harmonic transition-state theory on RPBE//rev-vdW-DF2 predicts that the reaction SiHCl3* → SiCl3* + H* on Si-terminated CoSi2(111) precovered with 1.8 PF3 per nm² (1.12 nm² cell) (remark: DFT didn't follow the whole path; may be too fast, as any rise to the separated fragments isn't counted; the reactant is unbound in this method, so this means little) has a log10 of the forward rate constant in s⁻¹ at 200 °C of 4.0, a log10 of the forward rate constant in s⁻¹ at 300 °C of 5.4 and a log10 of the forward rate constant in s⁻¹ at 400 °C of 6.4.